Simulation summary

* Al2O3 (R-3c), corundum-type structure, in biaxial tension in (11-20), equal strains in the plane, free along its normal: RPBE average biaxial true stress at 0.8% equibiaxial strain 3.61 GPa, average biaxial true stress at 2% equibiaxial strain 8.55 GPa, average biaxial true stress at 4% equibiaxial strain 15.5 GPa, average biaxial true stress at 6% equibiaxial strain 21.0 GPa, average biaxial true stress at 8% equibiaxial strain 24.8 GPa
* Cu (Fm-3m, No. 225), (100) biaxial tension, equal in-plane strains, zero out-of-plane normal stress: DFT-PBEsol average biaxial true stress at 0.8% equibiaxial strain 1.07 GPa, average biaxial true stress at 2% equibiaxial strain 2.33 GPa, average biaxial true stress at 4% equibiaxial strain 3.53 GPa, average biaxial true stress at 5% equibiaxial strain 3.73 GPa, average biaxial true stress at 6% equibiaxial strain 3.63 GPa, average biaxial true stress at 8% equibiaxial strain 2.79 GPa
* Mo (Im-3m, No. 229), (110) biaxial tension, equal in-plane strains, zero out-of-plane normal stress: RPBE average biaxial true stress at 10% equibiaxial strain 21.4 GPa, average biaxial true stress at 11% equibiaxial strain 20.8 GPa, average biaxial true stress at 12% equibiaxial strain 19.6 GPa
* TiN (Fm-3m), in biaxial tension in (110), equal strains in the plane, free along its normal: DFT-PBEsol (remark: past the first instability in r2SCAN) average biaxial true stress at 10% equibiaxial strain 43.6 GPa, average biaxial true stress at 12% equibiaxial strain 48.7 GPa, average biaxial true stress at 14% equibiaxial strain 52.8 GPa, average biaxial true stress at 16% equibiaxial strain 56.0 GPa, average biaxial true stress at 18% equibiaxial strain 58.3 GPa, average biaxial true stress at 20% equibiaxial strain 59.9 GPa
* CoSi2 (Fm-3m), fluorite-type structure, in biaxial tension in (110), equal strains in the plane, free along its normal: DFT-PBEsol (remark: past the first instability in r2SCAN) average biaxial true stress at 14% equibiaxial strain 15.6 GPa
* Si (Fd-3m), in biaxial tension in (110), equal strains in the plane, free along its normal: RPBE average biaxial true stress at 0.8% equibiaxial strain 1.55 GPa, average biaxial true stress at 2% equibiaxial strain 3.74 GPa, average biaxial true stress at 4% equibiaxial strain 7.02 GPa, average biaxial true stress at 6% equibiaxial strain 9.78 GPa, average biaxial true stress at 8% equibiaxial strain 12.0 GPa, average biaxial true stress at 10% equibiaxial strain 13.7 GPa
* WSi2 (I4/mmm, No. 139), C11b crystal, stretched equibiaxially in the (100) plane, thickness unconstrained: DFT-r2SCAN average biaxial true stress at 0.8% equibiaxial strain 4.40 GPa, average biaxial true stress at 2% equibiaxial strain 10.4 GPa, average biaxial true stress at 4% equibiaxial strain 18.7 GPa, average biaxial true stress at 6% equibiaxial strain 25.0 GPa, average biaxial true stress at 8% equibiaxial strain 29.4 GPa
* InP (F-43m, No. 216), (100) biaxial tension, equal in-plane strains, zero out-of-plane normal stress: DFT-r2SCAN average biaxial true stress at 0.8% equibiaxial strain 0.73 GPa, average biaxial true stress at 2% equibiaxial strain 1.75 GPa, average biaxial true stress at 4% equibiaxial strain 3.28 GPa, average biaxial true stress at 6% equibiaxial strain 4.64 GPa, average biaxial true stress at 8% equibiaxial strain 5.83 GPa, average biaxial true stress at 10% equibiaxial strain 6.88 GPa
* Ge (Fd-3m, No. 227), (111) biaxial tension, equal in-plane strains, zero out-of-plane normal stress: RPBE average biaxial true stress at 0.8% equibiaxial strain 1.06 GPa, average biaxial true stress at 2% equibiaxial strain 2.48 GPa, average biaxial true stress at 4% equibiaxial strain 4.42 GPa, average biaxial true stress at 6% equibiaxial strain 5.98 GPa, average biaxial true stress at 8% equibiaxial strain 7.24 GPa, average biaxial true stress at 10% equibiaxial strain 8.16 GPa
* GaN (P63mc, No. 186), hexagonal wurtzite, stretched by the same strain along both axes in (11-20), thickness unconstrained: DFT-PBEsol (remark: past the first instability in r2SCAN) average biaxial true stress at 14% equibiaxial strain 33.0 GPa, average biaxial true stress at 16% equibiaxial strain 33.4 GPa, average biaxial true stress at 18% equibiaxial strain 32.7 GPa, average biaxial true stress at 20% equibiaxial strain 20.1 GPa
* Ta (Im-3m, No. 229), (100) biaxial tension, equal in-plane strains, zero out-of-plane normal stress: DFT-PBEsol average biaxial true stress at 0.8% equibiaxial strain 1.94 GPa, average biaxial true stress at 2% equibiaxial strain 4.59 GPa, average biaxial true stress at 3% equibiaxial strain 6.31 GPa, average biaxial true stress at 3.5% equibiaxial strain 6.84 GPa, average biaxial true stress at 4% equibiaxial strain 6.92 GPa, average biaxial true stress at 6% equibiaxial strain 8.92 GPa
* AlN (P63mc, No. 186), hexagonal wurtzite, stretched by the same strain along both axes in (11-20), thickness unconstrained: DFT-PBEsol average biaxial true stress at 0.8% equibiaxial strain 3.18 GPa, average biaxial true stress at 2% equibiaxial strain 7.91 GPa, average biaxial true stress at 4% equibiaxial strain 15.5 GPa, average biaxial true stress at 6% equibiaxial strain 22.3 GPa, average biaxial true stress at 8% equibiaxial strain 28.1 GPa, average biaxial true stress at 10% equibiaxial strain 33.0 GPa
* C (Fd-3m, No. 227), (110) biaxial tension, equal in-plane strains, zero out-of-plane normal stress: RPBE average biaxial true stress at 12% equibiaxial strain 80.4 GPa, average biaxial true stress at 14% equibiaxial strain 84.0 GPa, average biaxial true stress at 16% equibiaxial strain 85.0 GPa, average biaxial true stress at 18% equibiaxial strain 83.6 GPa, average biaxial true stress at 20% equibiaxial strain 76.2 GPa
* LiNbO3 (R3c, No. 161), LiNbO3 structure, (0001) biaxial tension, equal in-plane strains, zero out-of-plane normal stress: DFT-r2SCAN (remark: past the first instability in r2SCAN) average biaxial true stress at 6% equibiaxial strain 9.93 GPa, average biaxial true stress at 8% equibiaxial strain 11.4 GPa, average biaxial true stress at 8.5% equibiaxial strain 11.7 GPa, average biaxial true stress at 9% equibiaxial strain 11.7 GPa, average biaxial true stress at 10% equibiaxial strain 11.9 GPa, average biaxial true stress at 12% equibiaxial strain 11.6 GPa
* MoSi2 (I4/mmm, No. 139), C11b crystal, stretched equibiaxially in the (100) plane, thickness unconstrained: DFT-r2SCAN (remark: past the first instability in r2SCAN) average biaxial true stress at 10% equibiaxial strain 30.8 GPa, average biaxial true stress at 12% equibiaxial strain 31.8 GPa, average biaxial true stress at 13% equibiaxial strain 31.6 GPa, average biaxial true stress at 13.5% equibiaxial strain 31.5 GPa, average biaxial true stress at 14% equibiaxial strain 30.5 GPa
* SiO2 (P3121, No. 152), low-quartz structure, stretched by the same strain along both in-plane axes of (0001), thickness free to change: DFT-PBEsol (remark: past the peak, where the crystal may have given way; past the first instability in r2SCAN) average biaxial true stress at 40% equibiaxial strain 47.1 GPa